Task: estimate the LDA result for a neutral Se vacancy (VSe) (next to 1 Ta and 2 W) in TaW2S4Se2 in Cm (27-site supercell).
Answer: DOS within ~0.4 eV of E_F 0.399 states/eV per atom